Formula, Space group, Case, Functional, Remark, Result
wurtzite AlN, -, "Be–S defect pair (Be_{Al}–S_{N}), charge 0, atom: Be with 3 N at 1.76 to 1.77 Å and 1 S at 2.12 Å, part of the defect", PBEsol ΔSCF on r²SCAN geometries, "such values missed their lab check, which had only other elements", core-level Be 1s binding-energy shift (relative to Be on Al's site at charge -1) 0.40 eV
zinc-blende InP, F-43m, "Be on In's site next to O on P's site, charge +2, atom: Be with 1 O at 1.50 Å and 2 P at 2.14 Å, part of the defect", HSE06 ΔSCF on r²SCAN geometries, "such values missed their lab check, which had only other elements; one k-point can split like atoms by about 0.3 eV", core-level Be 1s binding-energy shift (relative to Be on In's site at charge -1) 0.91 eV
wurtzite GaN, P63mc, "As on N's site next to interstitial Be, charge +2, atom: Be with 3 N at 1.71 Å and 6 Ga at 2.27 to 2.59 Å, part of the defect", HSE06 ΔSCF on r²SCAN geometries, "such values missed their lab check, which had only other elements", core-level Be 1s binding-energy shift (relative to Be on Ga's site at charge -1) 3.10 eV
cubic BAs, F-43m, "Be on B's site next to interstitial H, charge 0, atom: Be with 1 H at 1.40 Å and 4 As at 2.10 to 2.44 Å, part of the defect", r²SCAN ΔSCF, "such values missed their lab check, which had only other elements; one k-point can split like atoms by about 0.3 eV", core-level Be 1s binding-energy shift (relative to Be on B's site at charge -1) 1.26 eV